Compound; Symmetry; Method; Result
CaLa3Mn4O12; Pm; DFT-HSE06; calculated single-spin-channel band gap 4.85 eV
LiMo3O4(PO4)3; P-1; DFT-HSE06; maximum absolute local magnetic moment on Mo (atomic-sphere integration) 0.41 μB
Y3RuIn; Fmmm; DFT-r2SCAN; V/N 25.5 Å³ per atom
Na2CuHgF6; P21/c; r2SCAN+U; "energy above the convex hull 29 meV atom⁻¹; volumetric mass density 5.27 g/cm3; SOC-corrected formation energy -2.234 eV atom⁻¹"
Sr2PdCu3Sn4; P-4m2; DFT-r2SCAN; volumetric mass density 7.00 g/cm3
Tl5I5Cl; C2/m; r2SCAN+rVV10; E_f -0.68 eV atom⁻¹
CsTlFe2Cl8; C2/m; r2SCAN+U+rVV10; "iron electric field gradient (Vzz) -1.82 ×10²¹ V/m²; EFG asymmetry (Fe) 0.24"
K2Pb(SeO4)2; R-3m; DFT-r2SCAN; "m* of holes parallel to the (001) plane 2.2 mₑ; c-axis hole mass mh,c 7.0 mₑ"
SrCaNiZn; R3m; r2SCAN+rVV10; "strontium electric field gradient (Vzz) -2.09 ×10²¹ V/m²; EFG asymmetry (Sr) 0.00; magnitude of the Sr quadrupole coupling constant 15.4 MHz; highest Sr NQR frequency 2.57 MHz; calcium electric field gradient (Vzz) -0.01 ×10²¹ V/m²; nickel electric field gradient (Vzz) 2.19 ×10²¹ V/m²"
HoOsB2; Pnma; DFT-r2SCAN; "elastic constant C44 177 GPa; elastic constant C55 155 GPa; elastic constant C66 108 GPa"
CoPd2Pt2; I4/mmm; DFT-r2SCAN; "Co spin moment magnitude (with SOC) 2.25 μB; Pd spin moment magnitude (with SOC) 0.22 μB; Pt spin moment magnitude (with SOC) 0.35 μB; net μ_spin (SOC) 3.23 μB per formula unit"
Y4GeS3; I4/mmm; DFT-r2SCAN; resistivity × MFP, worst axis 20.2 ×10⁻¹⁶ Ω m²